We ran LDA on r2SCAN+rVV10 geometries on Zr in place of Hf at the 180° domain wall on (010) in polar orthorhombic (Pca21) HfO2 (with the tetragonal pattern kept and the polar layers in register, at -2% biaxial strain across the polar axis, charge 0, defect at (0, 0, 0) of the non-polar parent's cell, one defect per 52 Å² of wall, wall moving with oxygen staying in its cation tetrahedron) (remark: not checked against measurements; may be far too low, as this method favours a form midway through the step) and found that its energy barrier for the domain wall to step through the defect in the easier direction is 0.033 eV, its barrier to the wall stepping through the defect in the less favorable direction is 0.081 eV and its domain-wall motion barrier without the defect, for the same wall area is 0.064 eV.